{"compound": "amorphous Sb37S63", "method": "r²SCAN+rVV10", "remark": "a learned potential made the glass; its conductivities tend to be high", "Cahill–Pohl κ_min at 300 K [W/m-K]": 0.34, "Cahill-Pohl lower limit to the thermal conductivity at high T [W/m-K]": 0.34, "longitudinal sound velocity vl [km s⁻¹]": 2.67, "transverse sound velocity [km s⁻¹]": 1.44}
{"compound": "Ti0.92Pb0.08O1.92 glass", "method": "r²SCAN+rVV10", "remark": "a learned potential made the glass", "Cahill–Pohl κ_min at 300 K [W/m-K]": 1.1, "Cahill-Pohl lower limit to the thermal conductivity at high T [W/m-K]": 1.3, "longitudinal sound velocity vl [km s⁻¹]": 5.74, "transverse sound velocity [km s⁻¹]": 3.02}
{"compound": "amorphous Ta55La18Nb16Hf11 oxide", "method": "r²SCAN+rVV10", "remark": "a learned potential made the glass", "Cahill–Pohl κ_min at 300 K [W/m-K]": 0.75, "Cahill-Pohl lower limit to the thermal conductivity at high T [W/m-K]": 0.81, "longitudinal sound velocity vl [km s⁻¹]": 4.10, "transverse sound velocity [km s⁻¹]": 2.15}
{"compound": "Hf0.7Ta0.3O2.15 glass", "method": "r²SCAN+rVV10", "remark": "a learned potential made the glass", "Cahill–Pohl κ_min at 300 K [W/m-K]": 0.87, "Cahill-Pohl lower limit to the thermal conductivity at high T [W/m-K]": 0.95, "longitudinal sound velocity vl [km s⁻¹]": 4.57, "transverse sound velocity [km s⁻¹]": 2.39}
{"compound": "amorphous Hf76La14Al10 oxide", "method": "r²SCAN+rVV10", "remark": "a learned potential made the glass", "Cahill–Pohl κ_min at 300 K [W/m-K]": 0.91, "Cahill-Pohl lower limit to the thermal conductivity at high T [W/m-K]": 1.0, "longitudinal sound velocity vl [km s⁻¹]": 4.85, "transverse sound velocity [km s⁻¹]": 2.53}
{"compound": "Ta0.76Ti0.14Si0.1O2.38 glass", "method": "r²SCAN+rVV10", "remark": "a learned potential made the glass", "Cahill–Pohl κ_min at 300 K [W/m-K]": 0.78, "Cahill-Pohl lower limit to the thermal conductivity at high T [W/m-K]": 0.84, "longitudinal sound velocity vl [km s⁻¹]": 4.07, "transverse sound velocity [km s⁻¹]": 2.27}
{"compound": "Ti0.6Zr0.25Al0.15O1.93 glass", "method": "r²SCAN+rVV10", "remark": "a learned potential made the glass", "Cahill–Pohl κ_min at 300 K [W/m-K]": 1.2, "Cahill-Pohl lower limit to the thermal conductivity at high T [W/m-K]": 1.5, "longitudinal sound velocity vl [km s⁻¹]": 6.47, "transverse sound velocity [km s⁻¹]": 3.44}
{"compound": "amorphous Ge40Se60", "method": "r²SCAN+rVV10", "remark": "a learned potential made the glass; its conductivities tend to be high", "Cahill–Pohl κ_min at 300 K [W/m-K]": 0.31, "Cahill-Pohl lower limit to the thermal conductivity at high T [W/m-K]": 0.32, "longitudinal sound velocity vl [km s⁻¹]": 2.52, "transverse sound velocity [km s⁻¹]": 1.40}
{"compound": "silicon-nitrogen-hydrogen glass (65 at.% Si, 25 at.% N and 10 at.% H, 2.243 g/cc)", "method": "r²SCAN+rVV10", "remark": "a learned potential made the glass", "Cahill–Pohl κ_min at 300 K [W/m-K]": 1.2, "Cahill-Pohl lower limit to the thermal conductivity at high T [W/m-K]": 1.5, "longitudinal sound velocity vl [km s⁻¹]": 7.71, "transverse sound velocity [km s⁻¹]": 4.61}
{"compound": "Bi0.34Ti0.07Te0.59O1.83 glass", "method": "r²SCAN+rVV10", "remark": "a learned potential made the glass", "Cahill–Pohl κ_min at 300 K [W/m-K]": 0.52, "Cahill-Pohl lower limit to the thermal conductivity at high T [W/m-K]": 0.54, "longitudinal sound velocity vl [km s⁻¹]": 2.95, "transverse sound velocity [km s⁻¹]": 1.61}
{"compound": "Al0.55B0.45Ox glass", "method": "r²SCAN+rVV10", "remark": "a learned potential made the glass", "Cahill–Pohl κ_min at 300 K [W/m-K]": 1.3, "Cahill-Pohl lower limit to the thermal conductivity at high T [W/m-K]": 1.7, "longitudinal sound velocity vl [km s⁻¹]": 7.00, "transverse sound velocity [km s⁻¹]": 3.89}
{"compound": "Te0.3Ge0.28Se0.22Si0.2 glass", "method": "r²SCAN+rVV10", "remark": "a learned potential made the glass; its conductivities tend to be high", "Cahill–Pohl κ_min at 300 K [W/m-K]": 0.34, "Cahill-Pohl lower limit to the thermal conductivity at high T [W/m-K]": 0.34, "longitudinal sound velocity vl [km s⁻¹]": 2.80, "transverse sound velocity [km s⁻¹]": 1.56}
{"compound": "aluminum hafnium silicon oxynitride glass (Al0.59Hf0.26Si0.15O0.999N0.47)", "method": "r²SCAN+rVV10", "remark": "a learned potential made the glass", "Cahill–Pohl κ_min at 300 K [W/m-K]": 1.2, "Cahill-Pohl lower limit to the thermal conductivity at high T [W/m-K]": 1.5, "longitudinal sound velocity vl [km s⁻¹]": 6.38, "transverse sound velocity [km s⁻¹]": 3.50}
{"compound": "amorphous Ge23In12Se65", "method": "r²SCAN+rVV10", "remark": "a learned potential made the glass; its conductivities tend to be high", "Cahill–Pohl κ_min at 300 K [W/m-K]": 0.28, "Cahill-Pohl lower limit to the thermal conductivity at high T [W/m-K]": 0.29, "longitudinal sound velocity vl [km s⁻¹]": 2.40, "transverse sound velocity [km s⁻¹]": 1.30}
{"compound": "S0.58Ge0.31Sb0.11 glass", "method": "r²SCAN+rVV10", "remark": "a learned potential made the glass; its conductivities tend to be high", "Cahill–Pohl κ_min at 300 K [W/m-K]": 0.39, "Cahill-Pohl lower limit to the thermal conductivity at high T [W/m-K]": 0.40, "longitudinal sound velocity vl [km s⁻¹]": 2.99, "transverse sound velocity [km s⁻¹]": 1.64}
{"compound": "La0.72Sr0.28O1.36 glass", "method": "r²SCAN+rVV10", "remark": "a learned potential made the glass", "Cahill–Pohl κ_min at 300 K [W/m-K]": 0.64, "Cahill-Pohl lower limit to the thermal conductivity at high T [W/m-K]": 0.68, "longitudinal sound velocity vl [km s⁻¹]": 4.17, "transverse sound velocity [km s⁻¹]": 2.12}
{"compound": "Si0.1Te0.9Ox glass", "method": "r²SCAN+rVV10", "remark": "a learned potential made the glass", "Cahill–Pohl κ_min at 300 K [W/m-K]": 0.60, "Cahill-Pohl lower limit to the thermal conductivity at high T [W/m-K]": 0.63, "longitudinal sound velocity vl [km s⁻¹]": 3.30, "transverse sound velocity [km s⁻¹]": 1.84}
{"compound": "Sn0.5In0.18Si0.18Ga0.14O1.84 glass", "method": "r²SCAN+rVV10", "remark": "a learned potential made the glass", "Cahill–Pohl κ_min at 300 K [W/m-K]": 0.98, "Cahill-Pohl lower limit to the thermal conductivity at high T [W/m-K]": 1.1, "longitudinal sound velocity vl [km s⁻¹]": 5.20, "transverse sound velocity [km s⁻¹]": 2.78}
{"compound": "silicon yttrium oxynitride glass (Si0.77Y0.23O1.442N0.295)", "method": "r²SCAN+rVV10", "remark": "a learned potential made the glass", "Cahill–Pohl κ_min at 300 K [W/m-K]": 1.1, "Cahill-Pohl lower limit to the thermal conductivity at high T [W/m-K]": 1.3, "longitudinal sound velocity vl [km s⁻¹]": 6.22, "transverse sound velocity [km s⁻¹]": 3.50}
{"compound": "Zn0.42Sn0.27W0.18Si0.13O1.76 glass", "method": "r²SCAN+rVV10", "remark": "a learned potential made the glass", "Cahill–Pohl κ_min at 300 K [W/m-K]": 0.83, "Cahill-Pohl lower limit to the thermal conductivity at high T [W/m-K]": 0.91, "longitudinal sound velocity vl [km s⁻¹]": 4.44, "transverse sound velocity [km s⁻¹]": 2.31}
{"compound": "Ta0.61Ge0.39O2.3 glass", "method": "r²SCAN+rVV10", "remark": "a learned potential made the glass", "Cahill–Pohl κ_min at 300 K [W/m-K]": 0.74, "Cahill-Pohl lower limit to the thermal conductivity at high T [W/m-K]": 0.79, "longitudinal sound velocity vl [km s⁻¹]": 3.96, "transverse sound velocity [km s⁻¹]": 2.22}
{"compound": "Si0.42Hf0.32Ge0.26Ox glass", "method": "r²SCAN+rVV10", "remark": "a learned potential made the glass; the cells have voids", "Cahill–Pohl κ_min at 300 K [W/m-K]": 0.79, "Cahill-Pohl lower limit to the thermal conductivity at high T [W/m-K]": 0.85, "longitudinal sound velocity vl [km s⁻¹]": 4.18, "transverse sound velocity [km s⁻¹]": 2.37}
{"compound": "Bi0.61Al0.32Ge0.07O1.53 glass", "method": "r²SCAN+rVV10", "remark": "a learned potential made the glass", "Cahill–Pohl κ_min at 300 K [W/m-K]": 0.58, "Cahill-Pohl lower limit to the thermal conductivity at high T [W/m-K]": 0.61, "longitudinal sound velocity vl [km s⁻¹]": 3.24, "transverse sound velocity [km s⁻¹]": 1.79}
{"compound": "Sn0.62Ga0.2Hf0.1Si0.08O1.9 glass", "method": "r²SCAN+rVV10", "remark": "a learned potential made the glass", "Cahill–Pohl κ_min at 300 K [W/m-K]": 0.95, "Cahill-Pohl lower limit to the thermal conductivity at high T [W/m-K]": 1.1, "longitudinal sound velocity vl [km s⁻¹]": 5.08, "transverse sound velocity [km s⁻¹]": 2.61}